{"compound": "heavily arsenic-doped germanium (Fd-3m, 3.12% of sites substituted, 1.4×10²¹ cm⁻³)", "system": "periodic dopants in charge state q = 0, undoped lattice parameters from r2SCAN, w/o SOC, CB edge taken as E_c(L)", "method": "r²SCAN", "remark": "not checked against measurements", "ΔE of the lowest split CBM level (doped minus undoped) [eV]": -0.397, "spectral weight (split conduction band edge, lowest level) [%]": 23, "doping-induced shift of the second-lowest level of the split conduction band edge [eV]": -0.063, "CB-edge spectral weight in the 2nd-lowest split level [%]": 74}
{"compound": "1.56 at.% N-substituted Si (Fd-3m, impurity density 7.7×10²⁰ cm⁻³)", "system": "periodic dopant array, charge state q = 0, cell fixed to the undoped r2SCAN lattice, local symmetry 3m, no SOC", "method": "TASK on r2SCAN geometries", "remark": "not checked against measurements; another form is close in energy, and other methods may prefer it; the conduction band edge is ill-defined", "doping-induced shift of the lowest level of the split conduction band edge (minority spin) [eV]": -0.142, "share of the minority-spin CBM spectral weight carried by the lowest split level [%]": 48, "minority-spin CB edge shift (doped − undoped), second-lowest split level [eV]": 0.121, "minority-spin spectral weight of the second-lowest level of the split conduction band edge [%]": 23, "shift on doping of the third-lowest level into which the conduction band edge splits (minority spin) [eV]": 0.331, "spectral weight of the third-lowest level into which the conduction band edge splits (minority spin) [%]": 24}
{"compound": "SiC (polytype 4H, P63mc) with 3.8×10²⁰ cm⁻³ of Te impurities at 0.781% occupancy of the Si sublattice", "system": "uncharged dopants in a regular array, each on a hexagonal site next to 4 carbon atoms, r2SCAN lattice as before doping, 3m symmetry at the dopant, SOC ignored", "method": "TASK on r2SCAN geometries", "remark": "not checked against measurements; another form is close in energy, and other methods may prefer it", "ΔE of the lowest split CBM level (doped minus undoped) [eV]": -0.020, "spectral weight (split conduction band edge, lowest level) [%]": 66, "doping-induced shift of the second-lowest level of the split conduction band edge [eV]": 0.054, "CB-edge spectral weight in the 2nd-lowest split level [%]": 26}
{"compound": "0.781 at.% Bi-substituted Ge (Fd-3m, impurity density 3.4×10²⁰ cm⁻³)", "system": "periodic dopants in charge state q = 0, undoped lattice parameters from r2SCAN, w/o SOC, CB edge taken as E_c(L)", "method": "HSE06 on r2SCAN geometries", "remark": "not checked against measurements", "ΔE of the lowest split CBM level (doped minus undoped) [eV]": -0.171, "spectral weight (split conduction band edge, lowest level) [%]": 19, "doping-induced shift of the second-lowest level of the split conduction band edge [eV]": -0.032, "CB-edge spectral weight in the 2nd-lowest split level [%]": 75}
{"compound": "Ge-site-doped SiGe (F-43m) with 2.2×10²⁰ Bi atoms per cm³ (0.926% of that sublattice)", "system": "ordered alloy supercell, periodic charge-neutral doping, pristine r2SCAN lattice constants, SOC not included", "method": "TASK on r2SCAN geometries", "remark": "not checked against measurements", "ΔE of the lowest split CBM level (doped minus undoped) [eV]": -0.073, "spectral weight (split conduction band edge, lowest level) [%]": 45, "doping-induced shift of the second-lowest level of the split conduction band edge [eV]": -0.015, "CB-edge spectral weight in the 2nd-lowest split level [%]": 50}
{"compound": "0.463 at.% Te-substituted Si (Fd-3m, impurity density 2.3×10²⁰ cm⁻³)", "system": "periodically doped with neutral impurities, r2SCAN cell parameters from before doping, excluding SOC", "method": "r²SCAN", "remark": "not checked against measurements; its carriers are neither clearly free nor bound", "ΔE of the lowest split CBM level (doped minus undoped) [eV]": -0.104, "spectral weight (split conduction band edge, lowest level) [%]": 40, "doping-induced shift of the second-lowest level of the split conduction band edge [eV]": -0.046, "CB-edge spectral weight in the 2nd-lowest split level [%]": 49, "shift ΔE of the third-lowest CBM-derived level upon doping [eV]": 0.274, "spectral weight of the third-lowest level into which the conduction band edge splits [%]": 9}
{"compound": "Sb-doped InGaZnO4 (R3m, 25% of Zn sites substituted, 3.1×10²¹ cm⁻³)", "system": "Ga and Zn ordered into separate layers, periodic C_1h impurity centers in the neutral charge state, lattice vectors from r2SCAN before doping, SOC off", "method": "TASK on r2SCAN geometries", "remark": "not checked against measurements; its carriers are neither clearly free nor bound; the conduction band edge is ill-defined", "ΔE of the lowest split CBM level (doped minus undoped) [eV]": -2.049, "spectral weight (split conduction band edge, lowest level) [%]": 39, "doping-induced shift of the second-lowest level of the split conduction band edge [eV]": 0.654, "CB-edge spectral weight in the 2nd-lowest split level [%]": 57}
{"compound": "Sb-doped InGaZnO4 (R3m, 11.1% of Zn sites substituted, 1.4×10²¹ cm⁻³)", "system": "crystal with separate Ga and Zn layers, neutral dopants in a periodic supercell, undoped r2SCAN lattice parameters, without SOC", "method": "TASK on r2SCAN geometries", "remark": "not checked against measurements", "ΔE of the lowest split CBM level (doped minus undoped) [eV]": -1.647, "spectral weight (split conduction band edge, lowest level) [%]": 28, "doping-induced shift of the second-lowest level of the split conduction band edge [eV]": 0.349, "CB-edge spectral weight in the 2nd-lowest split level [%]": 70}
{"compound": "cubic SiC (3C, F-43m) doped with 7.6×10²⁰ cm⁻³ N (1.56% of the Si sites)", "system": "periodic dopant array, charge state q = 0, cell fixed to the undoped r2SCAN lattice, local symmetry 3m, no SOC", "method": "LAK on r2SCAN geometries", "remark": "not checked against measurements", "doping-induced shift of the lowest level of the split conduction band edge (minority spin) [eV]": -0.053, "share of the minority-spin CBM spectral weight carried by the lowest split level [%]": 23, "minority-spin CB edge shift (doped − undoped), second-lowest split level [eV]": 0.070, "minority-spin spectral weight of the second-lowest level of the split conduction band edge [%]": 66, "shift on doping of the third-lowest level into which the conduction band edge splits (minority spin) [eV]": 0.243, "spectral weight of the third-lowest level into which the conduction band edge splits (minority spin) [%]": 8}
{"compound": "4H-SiC (P63mc) doped with phosphorus to 1.0×10²¹ cm⁻³ (2.08% of the carbon sites)", "system": "uncharged dopants in a regular array, each on a hexagonal site next to 4 silicon atoms, r2SCAN lattice as before doping, 3m symmetry at the dopant, SOC ignored", "method": "TASK on r2SCAN geometries", "remark": "not checked against measurements; another form is close in energy, and other methods may prefer it", "ΔE of the lowest split CBM level (doped minus undoped) [eV]": -0.309, "spectral weight (split conduction band edge, lowest level) [%]": 29, "doping-induced shift of the second-lowest level of the split conduction band edge [eV]": -0.047, "CB-edge spectral weight in the 2nd-lowest split level [%]": 66}
{"compound": "SiGe (F-43m) with N on 3.12% of the Ge sites (7.3×10²⁰ cm⁻³)", "system": "ordered alloy, periodic array of neutral dopants, at the undoped r2SCAN lattice, site symmetry 3m, no spin-orbit coupling", "method": "HSE06 on r2SCAN geometries", "remark": "not checked against measurements; the conduction band edge is ill-defined", "doping-induced shift of the lowest level of the split conduction band edge (minority spin) [eV]": -0.183, "share of the minority-spin CBM spectral weight carried by the lowest split level [%]": 39, "minority-spin CB edge shift (doped − undoped), second-lowest split level [eV]": 0.079, "minority-spin spectral weight of the second-lowest level of the split conduction band edge [%]": 25, "shift on doping of the third-lowest level into which the conduction band edge splits (minority spin) [eV]": 0.208, "spectral weight of the third-lowest level into which the conduction band edge splits (minority spin) [%]": 29}
{"compound": "SiC (polytype 4H, P63mc) with 7.6×10²⁰ cm⁻³ of Sb impurities at 1.56% occupancy of the C sublattice", "system": "uncharged dopants in a regular array, each on a hexagonal site next to 4 silicon atoms, r2SCAN lattice as before doping, 3m symmetry at the dopant, SOC ignored", "method": "HSE06 on r2SCAN geometries", "remark": "not checked against measurements; another form is close in energy, and other methods may prefer it", "ΔE of the lowest split CBM level (doped minus undoped) [eV]": -0.424, "spectral weight (split conduction band edge, lowest level) [%]": 23, "doping-induced shift of the second-lowest level of the split conduction band edge [eV]": -0.070, "CB-edge spectral weight in the 2nd-lowest split level [%]": 8, "shift ΔE of the third-lowest CBM-derived level upon doping [eV]": 0.001, "spectral weight of the third-lowest level into which the conduction band edge splits [%]": 66}
{"compound": "SiC (polytype 4H, P63mc) with 7.6×10²⁰ cm⁻³ of As impurities at 1.56% occupancy of the Si sublattice", "system": "uncharged dopants in a regular array, each on a quasi-cubic site next to 4 carbon atoms, r2SCAN lattice as before doping, 3m symmetry at the dopant, SOC ignored", "method": "TASK on r2SCAN geometries", "remark": "not checked against measurements; another form is close in energy, and other methods may prefer it", "ΔE of the lowest split CBM level (doped minus undoped) [eV]": -0.113, "spectral weight (split conduction band edge, lowest level) [%]": 27, "doping-induced shift of the second-lowest level of the split conduction band edge [eV]": -0.049, "CB-edge spectral weight in the 2nd-lowest split level [%]": 65}
{"compound": "Ge-site-doped SiGe (F-43m) with 8.7×10²⁰ C atoms per cm³ (3.7% of that sublattice)", "system": "ordered alloy supercell, periodic charge-neutral doping, pristine r2SCAN lattice constants, SOC not included", "method": "TASK on r2SCAN geometries", "remark": "not checked against measurements", "ΔE of the lowest split CBM level (doped minus undoped) [eV]": -0.087, "spectral weight (split conduction band edge, lowest level) [%]": 75, "doping-induced shift of the second-lowest level of the split conduction band edge [eV]": 0.066, "CB-edge spectral weight in the 2nd-lowest split level [%]": 16}
{"compound": "1.56 at.% P-substituted Ge (Fd-3m, impurity density 6.8×10²⁰ cm⁻³)", "system": "periodic dopants in charge state q = 0, undoped lattice parameters from r2SCAN, w/o SOC, CB edge taken as E_c(L)", "method": "r²SCAN", "remark": "not checked against measurements", "ΔE of the lowest split CBM level (doped minus undoped) [eV]": -0.334, "spectral weight (split conduction band edge, lowest level) [%]": 12, "doping-induced shift of the second-lowest level of the split conduction band edge [eV]": -0.058, "CB-edge spectral weight in the 2nd-lowest split level [%]": 84}
{"compound": "Si3Ge (space group P-4m2) in which Te replaces 2.08% of the Ge atoms (2.5×10²⁰ cm⁻³)", "system": "ordered alloy supercell, periodic charge-neutral doping, pristine r2SCAN lattice constants, SOC not included", "method": "r²SCAN", "remark": "not checked against measurements", "ΔE of the lowest split CBM level (doped minus undoped) [eV]": -0.171, "spectral weight (split conduction band edge, lowest level) [%]": 80, "doping-induced shift of the second-lowest level of the split conduction band edge [eV]": 0.211, "CB-edge spectral weight in the 2nd-lowest split level [%]": 14}
{"compound": "ZnO:Sb (P63mc, [Sb] = 2.6×10²¹ cm⁻³, 6.25% of Zn sites)", "system": "periodic array of neutral dopants, at the undoped r2SCAN lattice, site symmetry 1, no spin-orbit coupling", "method": "HSE06 on r2SCAN geometries", "remark": "not checked against measurements; another form is close in energy, and other methods may prefer it; its carriers are neither clearly free nor bound; the conduction band edge is ill-defined", "ΔE of the lowest split CBM level (doped minus undoped) [eV]": -2.426, "spectral weight (split conduction band edge, lowest level) [%]": 12, "doping-induced shift of the second-lowest level of the split conduction band edge [eV]": 0.465, "CB-edge spectral weight in the 2nd-lowest split level [%]": 69}
{"compound": "As-site-doped GaAs (F-43m) with 8.1×10²⁰ S atoms per cm³ (3.7% of that sublattice)", "system": "periodically doped with neutral impurities, r2SCAN cell parameters from before doping, excluding SOC", "method": "r²SCAN", "remark": "not checked against measurements", "ΔE of the lowest split CBM level (doped minus undoped) [eV]": -0.217, "spectral weight (split conduction band edge, lowest level) [%]": 79, "doping-induced shift of the second-lowest level of the split conduction band edge [eV]": 0.311, "CB-edge spectral weight in the 2nd-lowest split level [%]": 20}
{"compound": "heavily indium-doped germanium (Fd-3m, 3.12% of sites substituted, 1.4×10²¹ cm⁻³)", "system": "periodic dopants in charge state q = 0, undoped lattice parameters from r2SCAN, w/o SOC, CB edge taken as E_c(L)", "method": "HSE06 on r2SCAN geometries", "remark": "not checked against measurements", "ΔE of the lowest split CBM level (doped minus undoped) [eV]": 0.033, "spectral weight (split conduction band edge, lowest level) [%]": 73, "doping-induced shift of the second-lowest level of the split conduction band edge [eV]": 0.365, "CB-edge spectral weight in the 2nd-lowest split level [%]": 18}
{"compound": "β-Ga2O3 (C2/m) with Ta on 4.17% of the Ga sites (1.6×10²¹ cm⁻³)", "system": "periodic array of neutral dopants, site beside 6 O, at the undoped r2SCAN lattice, no spin-orbit coupling", "method": "r²SCAN", "remark": "not checked against measurements", "dopant-induced energy shift of the lowest level arising from conduction-band-edge splitting in the majority-spin channel [eV]": -0.016, "fraction of the majority-spin conduction-band-edge spectral weight in the lowest of its split levels [%]": 90, "majority-spin energy shift due to doping of the second-lowest-lying level of the split conduction band bottom [eV]": 0.425, "spectral weight of the second-lowest level into which the conduction band edge splits (majority spin) [%]": 8}
{"compound": "cubic SiC (3C, F-43m) doped with 4.5×10²⁰ cm⁻³ Sb (0.926% of the C sites)", "system": "periodically doped with neutral impurities, r2SCAN cell parameters from before doping, excluding SOC", "method": "r²SCAN", "remark": "not checked against measurements", "ΔE of the lowest split CBM level (doped minus undoped) [eV]": -0.175, "spectral weight (split conduction band edge, lowest level) [%]": 32, "doping-induced shift of the second-lowest level of the split conduction band edge [eV]": 0.017, "CB-edge spectral weight in the 2nd-lowest split level [%]": 66}
{"compound": "In-site-doped InP (F-43m) with 3.1×10²⁰ Sn atoms per cm³ (1.56% of that sublattice)", "system": "periodically arranged neutral impurities, cell dimensions from r2SCAN+rVV10 for the undoped crystal, no spin-orbit interaction", "method": "LAK on r2SCAN geometries", "remark": "not checked against measurements", "ΔE of the lowest split CBM level (doped minus undoped) [eV]": -0.078, "spectral weight (split conduction band edge, lowest level) [%]": 90, "doping-induced shift of the second-lowest level of the split conduction band edge [eV]": 0.372, "CB-edge spectral weight in the 2nd-lowest split level [%]": 8}
{"compound": "P-site-doped InP (F-43m) with 3.1×10²⁰ O atoms per cm³ (1.56% of that sublattice)", "system": "periodically arranged neutral impurities, cell dimensions from r2SCAN+rVV10 for the undoped crystal, no spin-orbit interaction", "method": "TASK on r2SCAN geometries", "remark": "not checked against measurements; its carriers are neither clearly free nor bound; the conduction band edge is ill-defined", "doping-induced shift of the lowest level of the split conduction band edge (minority spin) [eV]": -0.630, "share of the minority-spin CBM spectral weight carried by the lowest split level [%]": 34, "minority-spin CB edge shift (doped − undoped), second-lowest split level [eV]": 0.201, "minority-spin spectral weight of the second-lowest level of the split conduction band edge [%]": 61}
{"compound": "Ge (Fd-3m) with As on 1.56% of the Ge sites (6.8×10²⁰ cm⁻³)", "system": "periodic array of neutral dopants, at the undoped r2SCAN lattice, no spin-orbit coupling, conduction band edge taken at L", "method": "HSE06 on r2SCAN geometries", "remark": "not checked against measurements", "ΔE of the lowest split CBM level (doped minus undoped) [eV]": -0.383, "spectral weight (split conduction band edge, lowest level) [%]": 15, "doping-induced shift of the second-lowest level of the split conduction band edge [eV]": -0.059, "CB-edge spectral weight in the 2nd-lowest split level [%]": 83}
{"compound": "4H-SiC (P63mc) doped with gallium to 3.0×10²¹ cm⁻³ (6.25% of the silicon sites)", "system": "uncharged dopants in a regular array, each on a hexagonal site next to 4 carbon atoms, r2SCAN lattice as before doping, 3m symmetry at the dopant, SOC ignored", "method": "HSE06 on r2SCAN geometries", "remark": "not checked against measurements; another form is close in energy, and other methods may prefer it; its carriers are neither clearly free nor bound", "doping-induced shift of the lowest level of the split conduction band edge (minority spin) [eV]": 0.051, "share of the minority-spin CBM spectral weight carried by the lowest split level [%]": 25, "minority-spin CB edge shift (doped − undoped), second-lowest split level [eV]": 0.135, "minority-spin spectral weight of the second-lowest level of the split conduction band edge [%]": 40, "shift on doping of the third-lowest level into which the conduction band edge splits (minority spin) [eV]": 0.358, "spectral weight of the third-lowest level into which the conduction band edge splits (minority spin) [%]": 24}
{"compound": "4H-SiC (P63mc) doped with tellurium to 3.0×10²¹ cm⁻³ (6.25% of the silicon sites)", "system": "periodic supercell, dopant charge state q = 0, k site next to 4 C, undoped r2SCAN cell parameters, site point group C_s, SOC not included", "method": "TASK on r2SCAN geometries", "remark": "not checked against measurements; its carriers are neither clearly free nor bound; the conduction band edge is ill-defined", "ΔE of the lowest split CBM level (doped minus undoped) [eV]": -1.830, "spectral weight (split conduction band edge, lowest level) [%]": 14, "doping-induced shift of the second-lowest level of the split conduction band edge [eV]": -0.219, "CB-edge spectral weight in the 2nd-lowest split level [%]": 32, "shift ΔE of the third-lowest CBM-derived level upon doping [eV]": -0.044, "spectral weight of the third-lowest level into which the conduction band edge splits [%]": 19}
{"compound": "4H-SiC (P63mc) doped with germanium to 1.3×10²¹ cm⁻³ (2.78% of the carbon sites)", "system": "uncharged dopants in a regular array, each on a quasi-cubic site next to 4 silicon atoms, r2SCAN lattice as before doping, 3m symmetry at the dopant, SOC ignored", "method": "LAK on r2SCAN geometries", "remark": "not checked against measurements; another form is close in energy, and other methods may prefer it", "ΔE of the lowest split CBM level (doped minus undoped) [eV]": -0.005, "spectral weight (split conduction band edge, lowest level) [%]": 88, "doping-induced shift of the second-lowest level of the split conduction band edge [eV]": 0.100, "CB-edge spectral weight in the 2nd-lowest split level [%]": 9}
{"compound": "β-Ga2O3 (C2/m) with Sb on 1.67% of the Ga sites (6.3×10²⁰ cm⁻³)", "system": "periodic array of neutral dopants, site beside 6 O, at the undoped r2SCAN lattice, site symmetry m, no spin-orbit coupling", "method": "TASK on r2SCAN geometries", "remark": "not checked against measurements; another form is close in energy, and other methods may prefer it; the conduction band edge is ill-defined", "ΔE of the lowest split CBM level (doped minus undoped) [eV]": -1.535, "spectral weight (split conduction band edge, lowest level) [%]": 17, "doping-induced shift of the second-lowest level of the split conduction band edge [eV]": 0.207, "CB-edge spectral weight in the 2nd-lowest split level [%]": 82}
{"compound": "P42/mnm SnO2 containing 8.6×10²⁰ W atoms/cm³ in place of 3.12% of the Sn atoms", "system": "periodically doped with neutral impurities, r2SCAN cell parameters from before doping, excluding SOC", "method": "r²SCAN", "remark": "not checked against measurements", "dopant-induced energy shift of the lowest level arising from conduction-band-edge splitting in the majority-spin channel [eV]": -0.273, "fraction of the majority-spin conduction-band-edge spectral weight in the lowest of its split levels [%]": 8, "majority-spin energy shift due to doping of the second-lowest-lying level of the split conduction band bottom [eV]": 0.067, "spectral weight of the second-lowest level into which the conduction band edge splits (majority spin) [%]": 89}
{"compound": "2H-WS2 (P63/mmc) with Nb on 12.5% of the W sites (2.3×10²¹ cm⁻³)", "system": "bulk layered crystal, periodic array of neutral dopants, at the undoped r2SCAN+rVV10 lattice, no spin-orbit coupling", "method": "HSE06 on r2SCAN+rVV10 geometries", "remark": "not checked against measurements", "ΔE of the lowest split CBM level (doped minus undoped) [eV]": 0.096, "spectral weight (split conduction band edge, lowest level) [%]": 75, "doping-induced shift of the second-lowest level of the split conduction band edge [eV]": 0.157, "CB-edge spectral weight in the 2nd-lowest split level [%]": 20}
{"compound": "InP:O (F-43m, [O] = 1.2×10²¹ cm⁻³, 6.25% of the P sublattice)", "system": "periodically arranged neutral impurities, cell dimensions from r2SCAN+rVV10 for the undoped crystal, no spin-orbit interaction", "method": "TASK on r2SCAN geometries", "remark": "not checked against measurements; its carriers are neither clearly free nor bound; the conduction band edge is ill-defined", "ΔE of the lowest split CBM level (doped minus undoped) [eV]": -1.186, "spectral weight (split conduction band edge, lowest level) [%]": 55, "doping-induced shift of the second-lowest level of the split conduction band edge [eV]": 0.843, "CB-edge spectral weight in the 2nd-lowest split level [%]": 37}
{"compound": "S-site-doped 2H-WS2 (P63/mmc) with an atomic ratio N/(S + N) of 2.08% (7.7×10²⁰ cm⁻³)", "system": "bulk layered structure, periodically repeated neutral impurities, r2SCAN+rVV10 lattice of the pure host, spin-orbit coupling not included", "method": "HSE06 on r2SCAN+rVV10 geometries", "remark": "not checked against measurements; its carriers are neither clearly free nor bound", "ΔE of the lowest split CBM level (doped minus undoped) [eV]": 0.021, "spectral weight (split conduction band edge, lowest level) [%]": 49, "doping-induced shift of the second-lowest level of the split conduction band edge [eV]": 0.078, "CB-edge spectral weight in the 2nd-lowest split level [%]": 27, "shift ΔE of the third-lowest CBM-derived level upon doping [eV]": 0.152, "spectral weight of the third-lowest level into which the conduction band edge splits [%]": 10}